Computed values

a shorted capacitor of tetragonal (P4mm) PbTiO3 (001) between SrO-ended SrRuO3(001) electrodes, 25 cation planes thick, ending in TiO2, cubic perovskite SrRuO3 strained to fit the film, abrupt single-domain model by RPBE on r2SCAN+rVV10 geometries (remark: not checked against measurements; sensitive to spin; carriers spilled into the film in r2SCAN+rVV10, so barriers and fields reflect a pinned band edge, not the interface) => out-of-plane electric field in the film (negative if it opposes the polarization) -3.6 MV/cm
diamond cubic Si (Fd-3m), Zr on Si's site, charge 0, atom: Si with 3 Si at 2.31 to 2.40 Å and 1 Zr at 2.55 Å, 2.5 Å from the defect by PBEsol ΔSCF on r2SCAN geometries (remark: such values missed their lab check; one k-point can split like atoms by about 0.3 eV; the frozen core may make Si's shifts 10 to 20% too large) => core-level Si 2p binding-energy shift (relative to the perfect crystal) -0.62 eV
Si:HfO2, tetragonal P42/nmc, 6.25% cation-site substitution with 3.12% O-site vacancies that are not charge-compensated, σ = 0, single SQS configuration, Hf30Si2O62 by r2SCAN (remark: the same calculation in r2SCAN+rVV10 missed its lab check; the tetragonal cell is distorted, and is tetragonal only on average; the cell is held, and may deform if free; functionals disagree widely) => mean static permittivity (at fixed strain) 85.3, lowest principal static permittivity (at fixed strain) 19.5, middle principal static permittivity (at fixed strain) 61.6, highest principal static permittivity (at fixed strain) 174.7
hydrolytic cleavage of the Si–Cl bond in SiH3-Cl in liquid water, +3 explicit H2O, pure H2O, associative by r2SCAN-D4/SMD//B3LYP-D4 (remark: this method missed its lab check; no saddle was found, so a constrained structure stands in for it) => Gibbs energy of the first transition state relative to the separated reactants (Si-O forms, 25 °C) 20.2 kJ/mol